orthorhombic Pb$_3$O$_4$ [Pbam], ε$_{biax}$ = -1.5% in the (100) plane by PBEsol → lowest ω$_{opt}$(Γ) (< 0 if imaginary) 29.62 cm⁻¹, mean high-frequency relative permittivity 6.941, directionally averaged long-wavelength refractive index 2.635; vs experimental value: unstrained Pb3O4 (P42/mbc): refractive index = 2.42 (at 589 nm)
cubic Mg$_4$LaY [F$\bar{4}$3m] by HSE06 → lowest ω$_{opt}$(Γ) (< 0 if imaginary) 74.19 cm⁻¹